{"formula": "SnCrTlS₄", "sg": "P2/m, no. 10", "xc": "r2SCAN+rVV10", "m*_DOS,e [m0]": 2.10, "smallest principal value of the conduction-band effective mass tensor [m0]": 0.49, "CB to CB+1 separation ΔE at the CBM k-point [eV]": 0.95, "density of states effective mass of holes mdh [m0]": 0.80, "minimum eigenvalue of the hole effective-mass tensor [m0]": 0.25, "effective hole mass mh* along the direction of largest mass [m0]": 1.51}
{"formula": "CuAgSe", "sg": "Cmcm, no. 63", "xc": "HSE06", "static k value": 11.1}
{"formula": "BiDy₃Ge₃S₁₂", "sg": "R3c, no. 161", "case": "compare: mixture", "xc": "RPBE", "remark": "4f levels left out", "V0 (RPBE) [A^3/atom]": 23.51, "formation energy computed using the RPBE functional [eV atom⁻¹]": -0.912}
{"formula": "LuCoAl5", "sg": "P4/mmm", "xc": "r2SCAN", "calculated bandgap energy [eV]": 0.00}
{"formula": "cerussite (PbCO3)", "sg": "Pnma", "xc": "r2SCAN", "total magnetic moment per atom [μB/atom]": 0.00}
{"formula": "SnBaS₂", "sg": "P2₁/c, no. 14", "xc": "r2SCAN+rVV10", "average effective mass of the heavier carrier [m0]": 0.92}
{"formula": "Nb₂O₃BrCl₃", "sg": "Pna2₁, no. 33", "xc": "an optimally tuned hybrid with spin-orbit coupling", "calculated bandgap energy [eV]": 4.71}
{"formula": "LuTeCl", "sg": "Pmmn, no. 59", "xc": "DD-r2SCANH with spin-orbit coupling", "calculated bandgap energy [eV]": 2.13}